First-principles data

At the PBEsol level, the band of the Si-O stretch of OH bonded to Hf and Si (mixed with the torsion of OH bonded to Si; 2 modes per cell) at the reacting site before the step Hf-O-H* + TiCl4 → Hf-O-TiCl3* + HCl (earlier: HfCl4 binds at O-H and loses Cl as HCl, then H2O replaces the grafted group's Cl with OH, releasing HCl (three times)) on hydroxylated (101) face of α-cristobalite SiO2 with 4.9 OH nm⁻² present as single silanols (lateral cell size 1.6 nm²) (remark: not checked against measurements) shows an infrared intensity (per cell, field normal to the surface) of 22 km/mol.
At the r²SCAN+rVV10 level, tetragonal (P42/nmc) ZrO2 with Sc on 12.5% of the cation sites and compensating vacancies on 3.12% of the O sites (clamped to the polar phase's (111) plane at -2% biaxial strain, in its own lowest orientation, one quasi-random Zr28Sc4O62 cell) shows an effective coordination number of Sc of 6.0, a mean bond length of Sc of 2.128 Å, an effective coordination number of Zr of 6.8, a mean bond length of Zr of 2.152 Å, an effective coordination number of O of 3.5 and a mean bond length of O of 2.150 Å.
At the r²SCAN level, an interstitial Co atom in a-SiOₓ (x = 1.75) (-1 charge state, Fermi level at the middle of the gap, averaged over supercells using the most stable site in each) (remark: not checked against measurements; the glass is a bond-switching model) shows a solution energy (against bulk Co) of 3.91 eV and a solution energy (against a free Co atom) of -0.71 eV.
According to r²SCAN, an O atom (bonded to 1 Ga and 2 Zn; to 1 Ga and 3 Zn without the defect; 1.60 Å from the defect) at an O vacancy (charge +2; the missing O was bonded to 2 In and 2 Zn; nearest metals Zn at 2.2 Å, Zn at 2.2 Å, Ga at 2.7 Å, In at 2.8 Å and In at 2.9 Å) in amorphous mixed oxide of indium, gallium and zinc in the atomic proportions 1:1:4 (remark: such values missed their lab check; a learned potential made the glass) has a quadrupole coupling C_Q of ¹⁷O of 4.84 MHz and a field-gradient asymmetry η of 0.23.